{"compound": "InGaZnO₄ (amorphous)", "system": "Ga atom (bonded to 4 O; 3.48 Å from the defect) at interstitial H (charge -1; as H on metal; nearest metals In at 1.9 Å, In at 2.2 Å, Ga at 2.6 Å, Ga at 2.6 Å and Zn at 2.8 Å)", "method": "LAK on r2SCAN geometries", "remark": "such values missed their lab check; a learned potential made the glass; usually not the lowest form at this charge", "quadrupole coupling C_Q of ⁷¹Ga [MHz]": 15.3}